Simulation summary

short-circuited WN(0001)/Pca2_1-HfO<sub>2</sub>(001)/WN(0001) heterostructure with each electrode terminated by its N plane, 8 cation planes thick, NiAs-type WN strained to fit the film, abrupt single-domain model, polarization counted from cubic fluorite, at the interface that the polarization points away from
functional: r2SCAN+rVV10
remark: not checked against measurements; the electrode is strained by up to 6.7%; an electrode reconstructed
distance between the film's outermost cation plane and the first electrode plane: 3.79 Å
buckling of the interfacial electrode plane: 0.28 Å
total Bader charge in the interface-side half of the electrode slab: 2.45 e/nm²
average Bader charge per O atom in the film's outermost O layer: -1.20 e
largest outward offset of the film's O from its terminal cation layer: 1.61 Å